First-principles data

With transition-state theory on r2SCAN+rVV10, we obtain for one H2O molecule in SiO2 glass of ordinary density modelled by the bond-switching method (remark: not checked against measurements; the glass is a bond-switching model; uncertain by an order of magnitude or more; a real film may be far more permeable; in some cells a lower path may be missing) a log10 of the permeability coefficient in mol/(m·s·Pa) at infinite dilution and 200 °C, median over 5 simulation cells of -17.3, a log10 of the permeability coefficient in mol/(m·s·Pa) at infinite dilution and 400 °C, median over 5 simulation cells of -16.7 and a log10 of the permeability coefficient in mol/(m·s·Pa) at infinite dilution and 900 °C, median over 5 simulation cells of -15.9.